Computed values

[DFT-r2SCAN] LaSmZr2O7 [Imma]: bulk modulus = 174 GPa
[r2SCAN+rVV10] In2SeS2 [I41md]: bulk modulus = 21 GPa
[DFT-r2SCAN] CrCuTe2 [P-3m1]: bulk modulus = 69 GPa
[DFT-r2SCAN] NaAgI2 [R-3m]: bulk modulus = 25 GPa
[DFT-r2SCAN] V2TiB2N [Pmmn]: bulk modulus = 288 GPa
[DFT-r2SCAN] erbium trichloride (ErCl3) [C2/m]: bulk modulus = 14 GPa
[DFT-r2SCAN] TaNbCo6 [Fm-3m]: bulk modulus = 243 GPa
[DFT-r2SCAN] Zr3InN4 [Pm-3m]: bulk modulus = 228 GPa
[DFT-r2SCAN] CsAlSn4Ge [Fdd2]: bulk modulus = 36 GPa
[DFT-r2SCAN] Sc2NaO3 [P-3m1]: bulk modulus = 130 GPa
[r2SCAN+rVV10] Zn6Se7 [C2/c]: bulk modulus = 62 GPa
[DFT-r2SCAN] AgGeSbO5 [Pna2_1]: bulk modulus = 69 GPa
[r2SCAN+rVV10] Ca4O2F6 [C2/m]: bulk modulus = 95 GPa
[DFT-r2SCAN] HfAl3 [P4/mmm]: bulk modulus = 115 GPa
[r2SCAN+rVV10] SnCuPdMg2Sb [R3m]: bulk modulus = 83 GPa
[r2SCAN+rVV10] InRbBr2 [Pnma]: bulk modulus = 13 GPa